Task: estimate the r²SCAN result for Ca$_3$Al$_2$Ge$_3$ (space group Pnma).
Answer: bulk modulus 55 GPa